DFT results

| compound | system | method | permanent dipole moment [D] | lowest normal-mode frequency (harmonic) [cm-1] | mean distance between bonded vanadium and oxygen atoms [Å] |
|---|---|---|---|---|---|
| gaseous V(acac)2O | from the crystal with space group P-1, 2 formula units per primitive cell | rev-vdW-DF2 | 3.39 | 27 | 1.909 |